Crystal & Symmetry & System & Functional & Remark & Result \\
\hline
Hg3PtSn8 & #221 & at the lattice parameters of Zn3PtSn8 & DFT-HSE06 & - & lowest optical phonon at the zone centre (negative if imaginary) 39.54 cm⁻¹ \\
Mg3ZnSe4 & #166 & - & DFT-PBEsol & - & volume 19.8 Å³ per atom \\
WCuSe2 & #186 & - & v2-sregTM & - & density of states within about 0.2 eV of the Fermi level 0.417 states/eV per atom \\
ScBi2SbS6 & #1 & uniaxially strained by +2.4% along [001], zero transverse strain & DFT (LDA) & - & calculated smallest direct gap 1.669 eV \\
WGa2 & #63 & - & DFT-r2SCAN & without LO-TO splitting & highest zone-center phonon 279 cm⁻¹ \\
Zr2InAl & #123 & - & DFT-PBEsol & - & lowest optical phonon at the zone centre (negative if imaginary) 103.0 cm⁻¹; resistivity from phonons at 300 K (in the basal plane) 16.65 μΩ cm; resistivity from phonons at 300 K (along c) 64.70 μΩ cm; electron-phonon coupling constant λ 0.446; electrons' mean free path at 300 K 5.842 nm \\
MgZn4Te5 & #119 & - & PET-MAD-S 1.6 (machine-learned potential) & - & shear modulus (Hill average) 21.42 GPa; Young's modulus (Hill average) 55.31 GPa; elastic constant C11 78.59 GPa; elastic constant C12 18.74 GPa; elastic constant C13 34.71 GPa; elastic constant C33 63.84 GPa \\
HfTeH2 & #160 & - & RPA@r²SCAN & - & formation energy -0.54 eV per atom \\